With r2SCAN, we obtain for Bi on Hf's site in HfSiO4 (I41/amd) (charge +1) (remark: such values missed their lab check, which had only other elements) an initial-state Hf 4f core-level shift ΔE_B with respect to the perfect crystal for the atom at 3.7 Å from the defect centre of 0.27 eV.
With binary-encounter-Bethe (BEB) theory on G0W0 levels//ωB97X-D3(BJ), we obtain for gaseous TaO(OH) (name: hydroxooxotantalum) (remark: not checked against measurements; spin-contaminated) a 8 eV total electron ionisation (EI) cross-section of 0.0970 Å², a 10 eV total electron ionisation (EI) cross-section of 0.726 Å², a 12 eV total electron ionisation (EI) cross-section of 1.28 Å², a 15 eV total electron ionisation (EI) cross-section of 2.48 Å², a 20 eV total electron ionisation (EI) cross-section of 4.38 Å² and a 30 eV total electron ionisation (EI) cross-section of 6.73 Å².
Calculations on Pd migration by the interstitial mechanism in RhSi (Pnma) (axes b < a < c) with RPBE on r²SCAN geometries (remark: not checked against measurements) yield an E_m along [010] of 0.62 eV, a 3D migration barrier of 1.73 eV, a dissolution energy of Pd at the rate-limiting saddle point (reference: bulk palladium) of 3.24 eV, an energy cost of the true interstitial over the most stable form, where it replaces a host atom on its site of 0.21 eV and an E_m for the direct interstitial mechanism, solute never residing on a host site of 1.42 eV.
Calculations on rhenium substituting for silicon (ReSi) in zinc-blende Si0.5Ge0.5 (an ordered alloy, charge +1, spin 1, about Td symmetry, nucleus: Si with 4 Ge at 2.40 to 2.41 Å, 3.96 Å from the atom with the most spin, mean of 12 alike) with HSE06 (remark: a mean over unlike nuclei or directions; the isotropic part lacks core polarization) yield a ²⁹Si a_iso of -13.3 MHz and an anisotropic HF interaction constant b for ²⁹Si (defined by A∥ = a + 2b) of -1.33 MHz.
With PBE0-D3(BJ)//ωB97X-D3(BJ), we obtain for the gas-phase dissociative electron attachment e⁻ + Se(NH2)(OtBu) → Se(NH2) + OtBu⁻ (remark: not checked against measurements) a thermochemical threshold at 0 K of 0.50 eV.
Calculations on the vacancy–indium complex (VGa–InGa) in β-gallium(III) oxide (charge -2, spin 1/2, on the Ga site with 4 O at a mean 1.84 Å and the Ga site with 6 O at a mean 2.00 Å, about Cs symmetry, nucleus: Ga with 6 O at 1.87 to 2.19 Å, part of the defect, 6.53 Å from the atom with the most spin) with HSE06 yield an e²qQ/h for ⁶⁹Ga of -36.9 MHz, a quadrupole asymmetry parameter of 0.59 and an integrated spin magnetization in the atom's Voronoi volume of 0.000 electrons.
With DD-RSH-CAM, we obtain for lithium substituting for zirconium (LiZr) in ordered Hf0.5Zr0.5O2 (Cmmm, no. 65) a nearest-neighbor Li-O distance (charge state +3) of 1.81 Å, a distance of the Li atom from the lattice site, charge +3 of 1.34 Å, a nearest-neighbor Li-O distance (charge state +2) of 1.81 Å, a distance of the Li atom from the lattice site, charge +2 of 1.33 Å, a nearest-neighbor Li-O distance (charge state +1) of 1.85 Å and a distance of the Li atom from the lattice site, charge +1 of 0.98 Å.
With ωB97M-V//ωB97X-D3(BJ), we obtain for the gas-phase ion-pair formation e⁻ + TiCl2(NMe2)2 → TiCl2(NMe2)⁻ + NMe2⁺ (rearranged) + e⁻ (remark: not checked against measurements) a thermochemical threshold at 0 K of 7.48 eV.
Calculations on the elementary step SiCl3OH* → SiCl3* + OH* on the Si-terminated tetragonal WSi2(112) slab bearing 12.9 O per nm² (1.24 nm² cell) with harmonic transition-state theory on optB88-vdW//rev-vdW-DF2 (remark: the same calculation in rev-vdW-DF2 missed its lab check on clean surfaces' barriers; the surface itself rearranges; the layer rearranges into a higher form than its reference, and a lower one may exist; may include a further rebuilding of the surface; only an estimate, as no saddle converged) yield a log10 of the backward rate constant in site⁻¹ s⁻¹ at 300 °C and unit coverages of -3.9.
Calculations on one impact of a neutral 25 eV Ar atom on α-cristobalite SiO2(101) surface with 4.9 F atoms per nm² (incident along the normal, aimed at a point 0.1 Å from the highest Si atom, on a line that passes 0.72 Å from F 1.3 Å above the top and 0.10 Å from Si 0.1 Å below the top, slab at 0 K, at the moment of the greatest force on the projectile) with r²SCAN+rVV10 on r²SCAN geometries (remark: not checked against measurements; one trajectory, not a mean) yield a potential energy referenced to the undisturbed surface and a distant projectile of 7.82 eV.
Calculations on the etch step (*Si)(*SiH)2Si• + CCl4(g) → (*Si)(*SiH)2SiCl + CCl3(g) (the dangling bond taking Cl from CCl4) on Si(110):H (1 H per top Si) (1.25 nm² cell) with r²SCAN+rVV10 (remark: its k-points omit Γ, so the gap may be too wide) yield a position of the slab's highest filled level prior to reaction, with the vacuum level set to zero of -5.07 eV, an E_LUMO − E_vac of the slab before reaction of -3.87 eV, a highest occupied energy level of the slab relative to vacuum after the reaction step and removal of any gaseous product of -5.47 eV and a bottom of the slab's unoccupied states relative to vacuum at the end of the step, with any evolved gas removed of -3.39 eV.
Calculations on gaseous Si(OtBu) (name: (tert-butoxo)silicon) with binary-encounter-Bethe (BEB) theory on G0W0 levels//ωB97X-D3(BJ) (remark: not checked against measurements) yield an electron energy at the ionization cross section maximum of 70 eV.
Calculations on a C atom (bonded to 3 F and C; C-F 1.33 to 1.37 Å, C-C 1.53 Å) of intact adsorbed hexafluoroacetylacetone (enol) on hydroxyl-covered monoclinic HfO2(001) with a bridging OH density of 7.6 × 10¹⁴ cm⁻² (coverage 0.95 per nm²) with PBEsol ΔSCF on r²SCAN+rVV10 geometries (remark: not checked against measurements; at best metastable, as a reacted form is lower) yield a C 1s core-level shift (CLS) referenced to C in gas-phase hfacH bound to 3 F and C with bond lengths to heavy atoms of 1.34, 1.34, 1.34 and 1.52 Å of -1.87 eV.
With CCSD(T)//ωB97X-D3(BJ), we obtain for the gas-phase dissociative electron attachment e⁻ + TaCl4(OMe) → TaCl3(OMe) + Cl⁻ (remark: not checked against measurements) a thermochemical threshold at 0 K of 0.39 eV.
With LAK on r²SCAN geometries, we obtain for a Zn atom (bonded to 4 O; to 5 O without the defect; 3.60 Å from the defect) at an O vacancy (charge 0; the missing O was bonded to 2 In and 2 Zn; nearest metals In at 1.9 Å, In at 1.9 Å, Zn at 2.2 Å, Zn at 2.3 Å and Ga at 3.4 Å) in amorphous InGaZnO4 (cooled at 3 K/ps) (remark: such values missed their lab check; a learned potential made the glass) a ⁶⁷Zn quadrupolar coupling constant C_Q of 29.3 MHz.
Calculations on an individual Bi atom on an uncovered GaN(10-10) substrate with transition-state theory on rev-vdW-DF2 with r²SCAN+rVV10's prefactor (remark: the same calculation in r2SCAN+rVV10 missed its lab check on barriers) yield a rate constant k_hop(25 °C) per path, second easiest direction of 6.8e-12 s⁻¹, a rate constant k_hop(100 °C) per path, second easiest direction of 5e-07 s⁻¹, a rate constant k_hop(250 °C) per path, second easiest direction of 0.17 s⁻¹ and a rate constant k_hop(400 °C) per path, second easiest direction of 200 s⁻¹.
Calculations on a Ga atom (neighbours O at 1.86, 1.94, 1.94, 1.97 and 1.99 Å; nearest metal Ga at 2.97 Å) in amorphous indium-gallium oxide (1:1 In:Ga) (defect-free, quenched sample 6) with HSE06 ΔSCF on r²SCAN geometries (remark: not checked against measurements; a learned potential made the glass) yield a Ga 2p binding energy relative to the average for gallium in the defect-free film of 0.13 eV.
With HSE06, we obtain for the hydrogen–hafnium complex (H_i–Hf_Al) in alpha-aluminum oxide (charge -1, spin 1/2, about C1 symmetry, nucleus: H with 1 Al at 1.69 Å and 1 Hf at 1.76 Å, part of the defect, 1.76 Å from the atom with the most spin) an isotropic component of the ¹H hyperfine tensor of -21.2 MHz, a ¹H dipolar hyperfine coupling T (A∥ = a_iso + 2T) of 6.92 MHz, an integrated spin magnetization in the atom's Voronoi volume of 0.068 electrons, a l = 0 projected spin population in the atom's PAW sphere of -0.005 electrons and a N_p↑ − N_p↓ in the atom's PAW sphere of 0.002 electrons.
With DD-PBE0 on HSE06 geometries, we obtain for the sulfur–silver complex (SO–AgZn) in B4 zinc oxide (charge 0, spin 1/2, about C3v symmetry, nucleus: S with 3 Zn at 2.27 Å and 1 Ag at 2.32 Å, part of the defect, 2.32 Å from the atom with the most spin) a C_Q(³³S) of -20.2 MHz and an integrated spin magnetization in the atom's Voronoi volume of 0.318 electrons.
With optB88-vdW//rev-vdW-DF2, we obtain for SiH3CH3 adsorbed on the Si-terminated (111) face of C54-type TiSi2 after preadsorption of 10.3 Cl atoms per nm² (1.36 nm² cell) (remark: the same calculation in rev-vdW-DF2 missed its lab check on clean surfaces; the surface itself rearranges; the layer rearranges into a lower form than its reference; may include a further rebuilding of the surface; it binds differently on the clean surface) a ΔΔE_ads vs. clean surface (positive = weaker binding) of 0.06 eV.
With r²SCAN+rVV10, we obtain for a metal-ferroelectric-metal stack of (001)-oriented Pca2_1 Hf0.5Zr0.5O2 and Si-terminated CoSi2(001) at zero bias (8 cation planes thick, ordered alloy, fluorite-type CoSi2 strained to fit the film, abrupt single-domain model, polarization counted from cubic fluorite, with 1/2 N added for each outermost cation at its top interface, polarized toward the top interface, planes counted from the interface that the polarization points away from) (remark: not checked against measurements; the electrode is strained by up to 5.1%) an average Bader charge of the cations in cation plane 1 of 2.58 e, an average Bader charge of the cations in cation plane 2 of 2.67 e, an average Bader charge of the cations in cation plane 3 of 2.67 e, an average Bader charge of the cations in cation plane 4 of 2.67 e, an average Bader charge of the cations in cation plane 5 of 2.67 e and an average Bader charge of the cations in cation plane 6 of 2.67 e.
With PBEsol ΔSCF on r²SCAN+rVV10 geometries, we obtain for a surface Ti atom (bonded to 5 O, and to O of the adsorbate; 0.9 Å below the adsorbate-free surface's top heavy atom; one of 2 alike) beside intact adsorbed acetylacetone (enol) on bare anatase TiO2(101) (coverage 0.86 per nm²) (remark: its calibration, in a metal, may not carry over; less sure, as electrons probably drifted into a level that the hole pulls down; less sure for a transition metal in a compound) a binding energy E_b of the titanium 2p3/2 level with respect to the vacuum level of the surface without adsorbates (calibrated to one measured line) of 462.86 eV.
Calculations on a Zn atom (bonded to 4 O at 1.91 to 2.11 Å) in amorphous gallium-zinc oxide (1:1 Ga:Zn) (defect-free, quenched sample 4) with r2SCAN (remark: such values missed their lab check; a learned potential made the glass) yield a ⁶⁷Zn quadrupolar coupling constant C_Q of -31.0 MHz and a η (EFG) of 0.39.
Calculations on the etch step (*Ge)2(*GeH)Ge(CH3) + HCl(g) → (*Ge)2GeCl(CH3) + *GeH2 (HCl breaking the Ge-Ge dimer bond) on H-terminated Ge(100)-(2×1) (one H per dimer atom) (1.28 nm² cell) with r²SCAN+rVV10 (remark: its k-points omit Γ, so the gap may be too wide) yield a position of the slab's highest filled level prior to reaction, with the vacuum level set to zero of -4.78 eV and an E_LUMO − E_vac of the slab before reaction of -3.39 eV.